First-principles data

DFT-HSE06 gives Au₃InSb₂ in #139 (remark: doubtful: it includes the strain energy of another functional's geometry) an enthalpy of formation of -0.1 eV/atom.

DFT-r2SCAN gives N₃Sc₂Y in #63 an electron effective mass m* of 0.40 m₀.

DFT-PBEsol gives C₃Si₂Ti₅ in #12 a D(E) averaged from about 0.4 eV below to about 0.4 eV above E_F of 0.333 states/eV per atom.

DFT-PBEsol gives Cu substituting for Si in zinc-blende SiGe in F-43m (1 in 27) (remark: doubtful) a net spin magnetization integrated over the cell of 0.145 μ_B and a highest spin moment of any atom of 0.015 μ_B.

rMS-RPBEl gives BaMg2AuSi in I4mm a D(E) averaged from about 0.2 eV below to about 0.2 eV above E_F of 0.390 states/eV per atom.

DFT-r2SCAN gives a neutral C interstitial in Y2Zn2In in P4/mbm (30-atom cell) a maximum displacement of a host atom from its unrelaxed position of 0.172 angstrom.

DFT-HSE06 predicts that Cd₄S₄SeZn in #44 has a calculated smallest direct gap of 1.977 eV.

DFT-r2SCAN predicts that a (110)-oriented slab of Al₅Cu₂Ni₂Ru (around 8 Å in thickness, indices relative to the ordered structure's axes) has a D(E) averaged from about 0.2 eV below to about 0.2 eV above E_F of 0.398 states/eV per atom.

DFT-HSE06 gives a (11-20) slab of Ag₄CuIn in #156 (film 7.3 angstroms in thickness) a WF of 4.1 eV.

r2SCAN+rVV10 gives Cd at the Cu position in Cu₂LiSi in #225 (site fraction 1/16) (remark: doubtful) a ΔE_sub of 1.2 eV.

DFT-HSE06 gives a (10-10) slab of AlPdTi in #194 (film 7.7 angstroms in thickness) a D(E) averaged from about 0.2 eV below to about 0.2 eV above E_F of 0.648 states/eV per atom.

DFT-r2SCAN predicts that C at the N position (site 2 of 4) in ordered Ta₀.₂₅Nb₁.₇₅N in #156 (site fraction 1/16) has a D(E) averaged from about 0.4 eV below to about 0.4 eV above E_F of 0.418 states/eV per atom.